First-principles data

compound & system & functional & remark & Arrhenius activation energy of molecular desorption (250 °C) [eV] & log10 of the rate constant of molecular desorption in s⁻¹ (150 °C) & log10 of the rate constant of molecular desorption in s⁻¹ (250 °C) & log10 of the rate constant of molecular desorption in s⁻¹ (350 °C) & log10 of the rate constant of molecular desorption in s⁻¹ (450 °C) \\
\hline
amorphous HfO$_2$ with 6.7 OH/nm², functionalized by O-H* + MoO$_2$Br$_2$ → O-MoO$_2$Br* + HBr & H2 adsorbed, surface cell area 1.19 nm² & transition-state theory on ωB97M-V//r²SCAN+rVV10 & not checked against measurements; one patch of a glass that a learned potential made & 0.06 & 12.3 & 12.4 & 12.5 & 12.6 \\